First-principles data

compound, symmetry, theory, result
CeThS4, "P4/mmm, no. 123", r²SCAN, effective mass of conduction electrons within the a–b plane 10 m_e; electron effective mass along c 14 m_e
As2TeSe2, "R3m, no. 160", r2SCAN+rVV10, effective mass of conduction electrons within the a–b plane 0.11 m_e; electron effective mass along c 0.41 m_e
NiTc2O8, "P-3m1, no. 164", r2SCAN+U+rVV10, effective mass of conduction electrons within the a–b plane 5.8 m_e; electron effective mass along c 3.8 m_e
Ba4FeNbO8, "P21/c, no. 14", r2SCAN+U, effective mass of electrons along the crystallographic b axis 1.8 m_e; conduction-band effective mass at 2° from the a axis 26 m_e